Calculated properties

Q: What does r2SCAN give for Sn4GaIn10 (I4/m, no. 87)?
A: The energy width ΔE of the hyperbolic window is 0.00 eV and the mean imaginary part of the interband dielectric function from 800 to 2500 nm is 74.

Q: What does r2SCAN give for Al2CuNi9 (P4/mmm, no. 123)?
A: The energy width ΔE of the hyperbolic window is 0.00 eV and the mean imaginary part of the interband dielectric function from 800 to 2500 nm is 53.

Task: estimate the r2SCAN result for In2La5Si (Pbam, no. 55).
Answer: energy width ΔE of the hyperbolic window 0.00 eV and mean imaginary part of the interband dielectric function from 800 to 2500 nm 39

Q: What does r2SCAN give for Ba2Au4Ga3Ge (P-4m2)?
A: The energy width ΔE of the hyperbolic window is 0.00 eV and the mean imaginary part of the interband dielectric function from 800 to 2500 nm is 40.

Task: estimate the r2SCAN result for SrIr2PdGa4 (R-3m).
Answer: energy width ΔE of the hyperbolic window 0.00 eV and mean imaginary part of the interband dielectric function from 800 to 2500 nm 28

Q: What does r2SCAN give for Zr4PdPt (P4/mcc)?
A: The energy width ΔE of the hyperbolic window is 0.00 eV and the mean imaginary part of the interband dielectric function from 800 to 2500 nm is 60.

Q: What does r2SCAN give for Sc3Rh4 (R-3)?
A: The energy width ΔE of the hyperbolic window is 0.00 eV and the mean imaginary part of the interband dielectric function from 800 to 2500 nm is 49.

Q: What does r2SCAN give for SnAl4Au3Ca2 (P-4m2, no. 115)?
A: The energy width ΔE of the hyperbolic window is 0.00 eV and the mean imaginary part of the interband dielectric function from 800 to 2500 nm is 33.

Q: What does r2SCAN give for Ga5ZnAg2 (C2/m, no. 12)?
A: The energy width ΔE of the hyperbolic window is 0.00 eV and the mean imaginary part of the interband dielectric function from 800 to 2500 nm is 62.

Q: What does r2SCAN give for Ag4CaBa (P6/mmm, no. 191)?
A: The energy width ΔE of the hyperbolic window is 0.00 eV and the mean imaginary part of the interband dielectric function from 800 to 2500 nm is 25.

Q: What does r2SCAN give for Sc2Rh5Ir (Pbam)?
A: The energy width ΔE of the hyperbolic window is 0.00 eV and the mean imaginary part of the interband dielectric function from 800 to 2500 nm is 63.

Task: estimate the r2SCAN result for W4VNb (P4/mmm, no. 123).
Answer: energy width ΔE of the hyperbolic window 0.00 eV and mean imaginary part of the interband dielectric function from 800 to 2500 nm 42

Q: What does r2SCAN+rVV10 give for Y6TeSe5 (C2/m, no. 12)?
A: The energy width ΔE of the hyperbolic window is 0.00 eV and the mean imaginary part of the interband dielectric function from 800 to 2500 nm is 22.

Task: estimate the r2SCAN result for AuSr (Pnma, no. 62).
Answer: energy width ΔE of the hyperbolic window 0.00 eV and mean imaginary part of the interband dielectric function from 800 to 2500 nm 31

Q: What does r2SCAN give for GaCuPd (C2/m, no. 12)?
A: The energy width ΔE of the hyperbolic window is 0.00 eV and the mean imaginary part of the interband dielectric function from 800 to 2500 nm is 23.

Q: What does r2SCAN give for Al4Ni3Co (P4/mmm, no. 123)?
A: The energy width ΔE of the hyperbolic window is 0.00 eV and the mean imaginary part of the interband dielectric function from 800 to 2500 nm is 21.

Task: estimate the r2SCAN result for In3Pt2Ti3 (P-62m, no. 189).
Answer: energy width ΔE of the hyperbolic window 0.00 eV and mean imaginary part of the interband dielectric function from 800 to 2500 nm 47

Task: estimate the r2SCAN result for Ag6Y2La (P6/mmm, no. 191).
Answer: energy width ΔE of the hyperbolic window 0.00 eV and mean imaginary part of the interband dielectric function from 800 to 2500 nm 38

Task: estimate the r2SCAN result for ZnPtLa (P-6m2, no. 187).
Answer: energy width ΔE of the hyperbolic window 0.00 eV and mean imaginary part of the interband dielectric function from 800 to 2500 nm 40

Q: What does r2SCAN+U give for ScMnAc2O6 (P4/mmm, no. 123)?
A: The energy width ΔE of the hyperbolic window is 0.38 eV and the mean imaginary part of the interband dielectric function from 800 to 2500 nm is 1.4.

Task: estimate the r2SCAN result for GaPt2Mg6 (Immm, no. 71).
Answer: energy width ΔE of the hyperbolic window 0.00 eV and mean imaginary part of the interband dielectric function from 800 to 2500 nm 53

Task: estimate the r2SCAN result for Pt5MnSc4 (P4/mmm, no. 123).
Answer: energy width ΔE of the hyperbolic window 0.00 eV and mean imaginary part of the interband dielectric function from 800 to 2500 nm 22

Task: estimate the r2SCAN result for HfTa6Mo2 (C2/m).
Answer: energy width ΔE of the hyperbolic window 0.00 eV and mean imaginary part of the interband dielectric function from 800 to 2500 nm 44

Q: What does r2SCAN give for PtScP (P-6m2, no. 187)?
A: The energy width ΔE of the hyperbolic window is 0.00 eV and the mean imaginary part of the interband dielectric function from 800 to 2500 nm is 13.